r²SCAN predicts that spinel ZnGa2O4 in Fd-3m has a bulk modulus of 198 GPa. Experimentally, it has a bulk modulus of 233 GPa (spinel).